DFT results

| Formula | Space group | Functional | Density ρ [g/cm^3] | Decomposition energy (negative if stable) [meV atom⁻¹] | Cohesive energy [eV atom⁻¹] | DOS at E_F [per eV per atom] |
|---|---|---|---|---|---|---|
| CuHfSi₂ | P4/nmm, No. 129 | DFT-r2SCAN | 8.22 | 8 | 5.37 | 0.34 |